DFT results

crystal & system & method & partial charge on Zn from IAO population analysis [e] & intrinsic atomic orbital charge on the ethylenediaminetetraacetate ligand [e] & charge of the most positive hydrogen atom in the intrinsic atomic orbital basis [e] \\
\hline
[Zn(C$_{10}$H$_{13}$N$_2$O$_8$)]⁻ dissolved in water & distorted octahedral, singlet, ligand bound by 2 amine N and 4 carboxyl O, protonated at carboxyl O; ligand, in any protonation state: ethylenediaminetetraacetate & ωB97M-V/SMD//B3LYP-D4 with no outer waters & 1.53 & -2.53 & 0.439 \\